{"formula": "ScGaZnO4", "sg": "R3m", "case": "-0.75% biaxial strain in the (0001) plane", "xc": "DFT (PBEsol)", "energy relative to the unstrained cell [meV/atom]": 1.194, "mean in-plane stress, positive in tension [GPa]": -2.334}
{"formula": "CaZrHf2O7", "sg": "C2", "case": "+1% biaxial strain in the (001) plane", "xc": "DFT (r2SCAN)", "energy relative to the unstrained cell [meV/atom]": 1.837, "mean in-plane stress, positive in tension [GPa]": 1.890}
{"formula": "tetragonal GeSi2", "sg": "No. 141", "case": "(001) biaxial strain, ε = +0.8%", "xc": "DFT (PBEsol)", "energy relative to the unstrained cell [meV/atom]": 1.285, "mean in-plane stress, positive in tension [GPa]": 1.226}
{"formula": "Mg2ZnAs2", "sg": "P3m1", "case": "-2.25% biaxial strain in the (0001) plane, other dimensions held", "xc": "DFT (r2SCAN)", "energy relative to the unstrained cell [meV/atom]": 11.75, "mean in-plane stress, positive in tension [GPa]": -4.348}
{"formula": "tetragonal Cu2Co2PtNi", "sg": "No. 123", "case": "(001) biaxial strain, ε = -1%", "xc": "EAM (force field)", "energy relative to the unstrained cell [meV/atom]": 1.015, "mean in-plane stress, positive in tension [GPa]": -1.389}
{"formula": "MgZn2O3", "sg": "I-4m2", "case": "+1% biaxial strain in the (001) plane", "xc": "DFT (PBEsol)", "energy relative to the unstrained cell [meV/atom]": 0.561, "mean in-plane stress, positive in tension [GPa]": 0.904}
{"formula": "monoclinic Ti2TaMoNb2C6", "sg": "No. 5", "case": "(001) biaxial strain, ε = -1%", "xc": "PET-MAD-S 1.6 (machine-learned potential)", "energy relative to the unstrained cell [meV/atom]": 2.907, "mean in-plane stress, positive in tension [GPa]": -4.483}
{"formula": "trigonal Ti6O", "sg": "No. 162", "case": "[11-20] axis strained uniaxially by -1%", "xc": "GFN1-xTB (tight binding)", "energy relative to the unstrained cell [meV/atom]": 0.608, "uniaxial stress, positive in tension [GPa]": -1.638}
{"formula": "tetragonal SnSi3", "sg": "No. 115", "case": "[100] axis strained uniaxially by +1.5%", "xc": "SCAN", "energy relative to the unstrained cell [meV/atom]": 2.272, "uniaxial stress, positive in tension [GPa]": 2.057}
{"formula": "cubic Zr2MoAu", "sg": "No. 225", "case": "(001) biaxial strain, ε = +1%", "xc": "PET-OMat-S (machine-learned potential)", "energy relative to the unstrained cell [meV/atom]": 2.015, "mean in-plane stress, positive in tension [GPa]": 1.684}
{"formula": "Ca4OS3", "sg": "Pmn21", "case": "+3.6% shear strain between [100] and [010]", "xc": "BLYP", "energy relative to the unstrained cell [meV/atom]": 0.487, "shear stress [GPa]": 0.168}
{"formula": "rock-salt SnSe", "sg": "No. 225", "case": "[111] axis strained uniaxially by -1.5%", "xc": "DFT (r2SCAN)", "energy relative to the unstrained cell [meV/atom]": 0.990, "uniaxial stress, positive in tension [GPa]": -0.766}